DFT results

r²SCAN+rVV10 predicts that Fm-3m Ag(111) on R-3m RbHoSe2(10-14) has a shortest distance across of 2.78 Å and an interface dipole of 1.48 eV. r²SCAN+rVV10 with HSE06 band edges predicts that a film of CaIn₂P₂ (0001) on LuVO₄ (100) has a valence offset (film less substrate) of 3.21 eV and a conduction offset (film less substrate) of -0.0676 eV. r²SCAN+rVV10 with HSE06 band edges gives the Hf (0001)/monolayer arsenene contact (remark: the sheet didn't stay whole; this method failed a lab check: a barrier's change between two contacts, against spectra) an electron barrier of 1.18 eV and a hole barrier of 0.924 eV. r²SCAN+rVV10 predicts that Pbcm CaNb2O4(010) on Fm-3m SrCl2(111) has a work of separation of 0.257 J/m², a shortest distance across of 2.95 Å and an interface dipole of 0.686 eV. HSE06 with spin–orbit coupling predicts that In0.0625Al0.9375As/Zn0.5Mg0.5S0.875Se0.125 on GaAs(110) has a hole barrier from the first layer into the second of 1.54 eV, a calculated first layer's gap of 1.90 eV and a calculated second layer's gap of 3.45 eV. r²SCAN+rVV10 with HSE06 band edges predicts that a film of BaCu₂O₂ (001) on InGaP₂ (100) [zincblende (110)], lattice match 2 has a valence offset (film less substrate) of 0.00818 eV and a conduction offset (film less substrate) of 0.812 eV. r²SCAN+rVV10 with HSE06 band edges gives a film of SrF₂ (110) on AlInN₂ (100) [wurtzite (11-20)] a valence offset (film less substrate) of -4.47 eV and a conduction offset (film less substrate) of 2.08 eV. r²SCAN+rVV10 with HSE06 band edges gives a film of rhombohedral Al₂O₃ (011̄2) on LiB₃O₅ (100) a valence offset (film less substrate) of 0.246 eV and a conduction offset (film less substrate) of 0.0235 eV. r2SCAN predicts that Ni₈SiP₂ (P3̄) has a mass that the first step takes up as Mg of 2.4 %. r²SCAN+rVV10 gives CuS₂ (100)/CoAl (110) a work of separation of 2.16 J/m², a shortest distance across of 2.14 Å and a contact potential of 0.331 eV. r²SCAN+rVV10 predicts that P63/mmc Nb4AlC3(0001) on P63/mmc Nb2GaC(0001) has a work of separation of 5.57 J/m², a shortest distance across of 3.08 Å and a contact potential of -0.166 eV. r²SCAN+rVV10 with HSE06 band edges gives the Cu (111)/monolayer SnS₂ contact (remark: the sheet didn't stay whole; this method failed a lab check: a barrier's change between two contacts, against spectra) an electron barrier of 0.212 eV and a hole barrier of 2.25 eV. r²SCAN+rVV10 gives P63/mmc Ti(0001) on P42/nmc HfO2(001) a shortest distance across of 2.00 Å and an interface dipole of 0.795 eV. r²SCAN+rVV10 with HSE06 band edges gives F-43m ZnSe(110) on R-3m SrZrN2(10-14) a valence offset (film less substrate) of -0.329 eV and a conduction offset (film less substrate) of 0.865 eV. r²SCAN+rVV10 gives CdO (100)/TiO₂ (100) (P4₂/mnm), lattice match 2 a work of separation of 0.411 J/m², a shortest distance across of 2.62 Å and an interface dipole of -0.593 eV. r²SCAN+rVV10 with HSE06 band edges predicts that a film of CuScO₂ (112̄0) on AgAlS₂ (101) has a valence offset (film less substrate) of 0.0907 eV and a conduction offset (film less substrate) of 0.551 eV. r²SCAN+rVV10 with HSE06 band edges gives a film of CaS (100) on Ca₄P₂O (001) a valence offset (film less substrate) of -1.50 eV and a conduction offset (film less substrate) of -0.136 eV. r²SCAN+rVV10 with HSE06 band edges predicts that P42/mnm MgF2(110) on P-3m1 BaMg2P2(0001) has a valence offset (film less substrate) of -6.50 eV and a conduction offset (film less substrate) of 1.38 eV. r²SCAN+rVV10 gives Pnma SrY2O4(001) on Pm-3m SrTiO3(110) a work of separation of 1.54 J/m², a shortest distance across of 1.94 Å and an interface dipole of -0.456 eV. r²SCAN+rVV10 with HSE06 band edges predicts that P63mc InN(10-10) on Fm-3m NaBr(100), fit 3 has a valence offset (film less substrate) of 1.49 eV and a conduction offset (film less substrate) of -3.16 eV. r²SCAN+rVV10 gives InGaAs₂ (112) [zincblende (110)]/LaYO₃ (100) a work of separation of 1.36 J/m², a shortest distance across of 1.89 Å and an interface dipole of 1.29 eV. r²SCAN+rVV10 with HSE06 band edges predicts that Pt₃Ge₂ (001)/SrCuAs (0001) (remark: this method failed a lab check: a barrier's change between two metals on one substrate) has an electron barrier of 0.737 eV and a hole barrier of -0.213 eV. r²SCAN+rVV10 gives KMgF₃ (110)/CuInS₂ (110) a work of separation of 0.861 J/m², a shortest distance across of 2.24 Å and an interface dipole of -0.686 eV. r²SCAN+rVV10 gives InGaAs₂ (100) [zincblende (110)]/LiOH (001) a work of separation of 0.219 J/m², a shortest distance across of 2.45 Å and an interface dipole of 0.617 eV. r²SCAN+rVV10 predicts that Fd-3m C(100) on P4/nmm LaSF(001) has a work of separation of 1.75 J/m² and a shortest distance across of 1.78 Å. r²SCAN+rVV10 gives MnIr (112)/YAlO₃ (001) a shortest distance across of 1.86 Å and an interface dipole of -0.0536 eV. r²SCAN+rVV10 predicts that V (100)/MgSiAs₂ (001) has a shortest distance across of 2.45 Å and an interface dipole of -0.860 eV. r²SCAN+rVV10 predicts that Ti₂AlC (0001)/In₄Te₃ (010) (remark: this method failed a lab check: work of separation) has a work of separation of 2.52 J/m². HSE06 with spin–orbit coupling gives AlAs₀.₅Sb₀.₅/GaAs₀.₅Sb₀.₅, pseudomorphic on InP(001) an electron barrier from the first layer into the second of -0.377 eV, a hole barrier from the first layer into the second of -0.448 eV, a calculated first layer's gap of 1.57 eV and a calculated second layer's gap of 0.741 eV. r²SCAN+rVV10 with HSE06 band edges predicts that a film of SiC (100) (F4̄3m) on TiO₂ (100) (P4₂/mnm), lattice match 2 has a valence offset (film less substrate) of 1.32 eV and a conduction offset (film less substrate) of 0.171 eV. r²SCAN+rVV10 with HSE06 band edges predicts that Fm-3m NaI(100) on P3121 Te(10-10) has a valence offset (film less substrate) of -1.48 eV and a conduction offset (film less substrate) of 2.57 eV. a dielectric-dependent hybrid with spin–orbit coupling gives SrSn₀.₂₅Ge₀.₇₅O₃/SrHf₀.₂₅Ge₀.₇₅O₃, pseudomorphic on SrHf₀.₂₅Ge₀.₇₅O₃(001) a hole barrier from the first layer into the second of 0.0251 eV, a calculated first layer's gap of 3.05 eV and a calculated second layer's gap of 4.68 eV.